formula	symmetry	method	ΔHf [eV per atom]
FeIn2Te4	Cm	r²SCAN+rVV10	-0.3
Sr2IrSiSe6	P2_1	r2SCAN meta-GGA	-1.2